Computed values

Crystal & System & Method & Remark & lg(p$_{gas}$/bar) at 25 °C & lg(p$_{gas}$/bar) at 100 °C & lg(p$_{gas}$/bar) at 400 °C \\
\hline
one additional O atom incorporated in an amorphous Ta$_{50}$N$_{32}$O$_{18}$ matrix & averaged over cells, most stable site half occupied in equilibrium with ideal triplet O$_2$ gas & RPBE on rescaled r2SCAN geometries & not checked against measurements; the glass itself settled at a site, which makes this unsure; a most stable site has a host atom moved to another place, and a lower one may have been missed; a learned potential made the glass & -112.5 & -87.9 & -44.5 \\
an extra O atom in amorphous Ru50Zr50 & mean over cells, most stable site half filled in equilibrium with ideal triplet O2 gas & PBEsol on rescaled r2SCAN geometries & not checked against measurements; a most stable site has a host atom moved to another place, and a lower one may have been missed; a learned potential made the glass & -152.4 & -120.0 & -62.5 \\
an extra S atom in amorphous WN & mean over cells, most stable site half filled in equilibrium with ideal triplet S2 gas & RPBE on rescaled r2SCAN geometries & not checked against measurements; the glass itself settled at a site, which makes this unsure; a most stable site has a host atom moved to another place, and a lower one may have been missed; a learned potential made the glass & -12.0 & -7.6 & 0.2 \\
one additional O atom incorporated in an amorphous W$_{36}$Si$_{14}$N$_{50}$ matrix & averaged over cells, most stable site half occupied in equilibrium with ideal triplet O$_2$ gas & RPBE on rescaled r2SCAN geometries & not checked against measurements; a learned potential made the glass & -109.1 & -85.3 & -43.1 \\